{"compound": "NbW2Mo", "space_group": "Immm", "method": "PBEsol", "frequency of the lowest Γ-point optical mode (negative values denote imaginary frequencies) [cm^-1]": 158.9}
{"compound": "ZnIr2Sn2", "space_group": "P-3m1", "method": "PBEsol", "frequency of the lowest Γ-point optical mode (negative values denote imaginary frequencies) [cm^-1]": 76.76}
{"compound": "SrMnPdAs2", "space_group": "I-4m2", "method": "PBEsol", "frequency of the lowest Γ-point optical mode (negative values denote imaginary frequencies) [cm^-1]": 70.34}
{"compound": "Y-Zn-Ga compound Y₃ZnGa₂", "space_group": "P-3m1, No. 164", "method": "PET-MAD-S 1.6 (machine-learned potential)", "frequency of the lowest Γ-point optical mode (negative values denote imaginary frequencies) [cm^-1]": 50.41}
{"compound": "Mg-Ag-In compound Mg₈Ag₂In", "space_group": "Imm2, No. 44", "method": "MACE-MPA-0 (machine-learned potential)", "frequency of the lowest Γ-point optical mode (negative values denote imaginary frequencies) [cm^-1]": 27.05}
{"compound": "InAl₄P₂As₃", "space_group": "Cm, No. 8", "method": "PET-OMat-S (machine-learned potential)", "frequency of the lowest Γ-point optical mode (negative values denote imaginary frequencies) [cm^-1]": 66.89}
{"compound": "Hf₂TaGe₂ (hafnium tantalum germanide)", "space_group": "P4/mbm, No. 127", "method": "SevenNet-0 (machine-learned potential)", "frequency of the lowest Γ-point optical mode (negative values denote imaginary frequencies) [cm^-1]": 58.45}
{"compound": "Ti-Ta-Ru-Al compound Ti₄TaRu₃Al₂", "space_group": "P4mm, No. 99", "method": "PBEsol", "frequency of the lowest Γ-point optical mode (negative values denote imaginary frequencies) [cm^-1]": 58.86}